compound; symmetry; theory; remark; energy relative to the composition-weighted average of MoFe4 and MoCo4 in their I4/m forms [meV/atom]
triclinic MoFe3Co; P1; r2SCAN meta-GGA; doubtful: the cell and its end members may not have kept one structure; -41.47